Crystal & Symmetry & Case & Functional & Result \\
\hline
Se$_{2}$Sn & I$\bar{4}$2d & uniaxially strained by -1.5% along [110] & PET-OMat-S (machine-learned potential) & lowest optical phonon at the zone centre (negative if imaginary) 37.23 cm⁻¹ \\
S$_{3}$Se$_{3}$Sn$_{2}$Ti & P3m1 & - & HSE06+D3(BJ) & calculated band gap 1.05 eV \\
GaMo$_{6}$Pt & Pm$\bar{3}$ & - & DFT-HSE06 & energy of formation -0.13 eV/atom \\
In2Ga2Se3Te & Cm & -1% biaxial strain in the (100) plane & DFT (LDA) & energy relative to the unstrained cell 1.586 meV/atom; mean in-plane stress, positive in tension -0.953 GPa \\
SSe$_{2}$TeV$_{2}$ & P3m1 & - & r²SCAN+rVV10 & energy of formation -0.81 eV/atom \\
CuO$_{6}$Y$_{3}$ & P2/m & - & DFT-r2SCAN & hole mass (harmonic mean over directions) 1.210 m_e; highest zone-centre vibration of the computed cell 671.4 cm⁻¹ \\
CdMg$_{3}$S$_{2}$Te$_{2}$ & Pm & ε$_{biax}$ = +1.5% in the (001) plane, all other strains zero & HISS & calculated band gap 2.21 eV \\
AlBeScSe$_{4}$ & I$\bar{4}$ & - & DFT-PBEsol & static permittivity 9.6 \\